First-principles data

Within PET-OMat-S+D3(BJ) (machine-learned potential), SnPtS4 in No. 10 (at 2 GPa) is found to have a cell volume per atom of 19 Å³ per atom.